According to DD-r2SCANH, trigonal Hf2Zr2S7Se (P3m1, no. 156) has a calculated widest gap near the Fermi level of 1.425 eV and a calculated gap between filled and empty levels of 1.425 eV.
According to PBEsol, a neutral Mn vacancy in MnAu5Cu2 (Pbam) (32-atom cell, from the pure elements) has a formation energy of 0.63 eV.
According to r²SCAN, the (11-20) face of hexagonal UHg2 (P6/mmm, no. 191) (slab thickness = 12.7 Å) has a net magnetic moment of 1.12 μB per atom.
At the LDA level, the (010) face of monoclinic SnSi8C (Cm, no. 8) (slab thickness = 5.6 Å) (remark: doubtful: it includes the strain energy of another functional's geometry) shows a surface energy of 1.33 J/m².
According to DD-RSH-CAM, a neutral Rb vacancy (V_Rb) in vacancy-ordered double perovskite rubidium hexabromotitanate(IV) (36-atom supercell) has a largest spin moment on one atom of 0.038 μB.
According to rev-vdW-DF2, cubic Mn2CoSn (F-43m, no. 216) (remark: doubtful) has a density of states within about 0.4 eV of the Fermi level of 0.961 states/eV per atom, a spin polarisation near the Fermi level of 54.99 % and a largest spin moment on one atom of 2.877 μB.
According to HISS, an Ag-for-Au substitution (Ag_Au) in monoclinic Sr3Pt7Au2 (C2/m, no. 12) (substitution level 1/6) has a density of states within about 0.4 eV of the Fermi level of 0.381 states/eV per atom.
At the PET-OMat-S (machine-learned potential) level, a Cu-for-Rh substitution (Cu_Rh) in cubic FeRh2In (Fm-3m, no. 225) (substitution level 1/16) shows a substitution energy of 0.77 eV.
According to r²SCAN, the (110) face of tetragonal ScTiCu4Al2 (I41/amd, no. 141) (slab thickness = 8.6 Å) has a work function of 4.22 eV.
According to HSEsol, a Se-for-S substitution (Se_S) (3-fold site) in a sheet of scandium sesquisulfide (substitution level 1/21) has a calculated widest gap near the Fermi level of 2.877 eV and a calculated gap between filled and empty levels of 2.877 eV.
According to vdW-DF, Nb2IrS6 (C2/m) (remark: doubtful: it includes the strain energy of another functional's geometry) has a formation energy of -0.92 eV per atom.
According to BEEF-vdW, neutral antisite Zr on the Ge sublattice (Zr_Ge) in tetragonal Zr2Cu2GeSiSb2 (P-4m2, no. 115) (32-atom supercell) has a density of states within about 0.4 eV of the Fermi level of 0.392 states/eV per atom.
At the PBEsol level, orthorhombic LaIrGe2 (Cmcm, no. 63) shows a volume of 20.4 Å³ per atom.
At the PBEsol level, tetragonal HfTiAu10Zn8 (I4/mmm, no. 139) (remark: doubtful) shows a density of states within about 0.4 eV of the Fermi level of 0.387 states/eV per atom and an energy of mixing from HfAu5Zn4 and TiAu5Zn4 in the P4/mmm structure of -0.841 meV/atom.
At the rVV10 level, a sheet of W2S3Te (P2/m) (1 layer) shows a mean electron effective mass of 0.46 electron masses.
According to LDA, an Au-for-Co substitution (Au_Co) (16-fold site) in cubic ZrCo5 (F-43m, no. 216) (substitution level 1/20) has a density of states within about 0.4 eV of the Fermi level of 1.460 states/eV per atom, a spin polarisation near the Fermi level of -65.97 %, a net spin moment of the cell of 23.65 μB and a largest spin moment on one atom of 1.659 μB.
At the r2SCAN+SOC level, the (10-10) face of hexagonal Mg3Y3Pd2Au (P-62m, no. 189) (slab thickness = 6.4 Å) shows a density of states within about 0.2 eV of the Fermi level of 0.805 states/eV per atom.
According to PBEsol, Ca substituting for Sr in SrRu2GeP (I4mm) (20% Ca) has a density of states within about 0.4 eV of the Fermi level of 0.466 states/eV per atom.
According to HSE06, the (100) face of orthorhombic Ni2AuZn (Pmmn, no. 59) (slab thickness = 8.5 Å) (remark: doubtful: it includes the strain energy of another functional's geometry) has a surface energy of 1.37 J/m².
At the HSE03 level, As substituting for Sn in Pd6SnBi2 (Cm) (1 in 4) shows a density of states within about 0.4 eV of the Fermi level of 0.287 states/eV per atom.
According to revTPSS, tetragonal LaAg2AlIn (P4/mmm, no. 123) has a calculated band gap of 0.00 eV.
According to HSE06, the (11-20) surface of KCaBr3 (R-3) (7.6 Å film) has an electron affinity of 2.06 eV.
According to vdW-DF-cx, the (101) surface of Ti5AlSb2 (I4/mcm) (9.2 Å film) (remark: doubtful: it includes the strain energy of another functional's geometry) has a surface energy of 1.92 J/m².
At the PBEsol level, Al substituting for Mg in D019 Mg3Y (P63/mmc) (1 in 18) shows a substitution energy of -0.49 eV.
According to r²SCAN, the (11-20) surface of Ga5NP3As (R3m) (7.5 Å film) has an electron affinity of 4.05 eV.
According to r²SCAN, substitutional Ge (Ge_Bi) in rhombohedral bismuth (R-3m, no. 166) (substitution level 1/32) (remark: doubtful) has a density of states within about 0.4 eV of the Fermi level of 0.213 states/eV per atom.
At the PBEsol level, cubic K2LiRhH6 (Fm-3m, no. 225) shows a static dielectric constant of 22.0.
According to LDA, the (100) face of orthorhombic SnPtO4 (Cmmm, no. 65) (slab thickness = 16.3 Å) has a work function of 7.25 eV.
At the r2SCAN+SOC level, the (110) face of tetragonal TaCu2Zn3 (P4/mmm, no. 123) (slab thickness = 8.0 Å) shows a density of states within about 0.2 eV of the Fermi level of 0.446 states/eV per atom.
At the PBEsol level, orthorhombic VMoB2 (Pmc21, no. 26) shows a density of states within about 0.4 eV of the Fermi level of 0.468 states/eV per atom, a shear modulus (Hill average) of 211.0 GPa, a Young's modulus (Hill average) of 516.1 GPa, a highest zone-centre vibration of the computed cell of 741.1 cm⁻¹, an energy of mixing from VB and MoB in the Pnma structure of -22.74 meV/atom and a Poisson's ratio (Hill average) of 0.223.
According to PBEsol, hexagonal LuCuSi (P63/mmc, no. 194) has a density of states within about 0.2 eV of the Fermi level of 0.378 states/eV per atom.
According to PBEsol, the (101) face of tetragonal Ta5RhPt4 (P4/mmm, no. 123) (slab thickness = 8.3 Å) has a density of states within about 0.2 eV of the Fermi level of 0.941 states/eV per atom.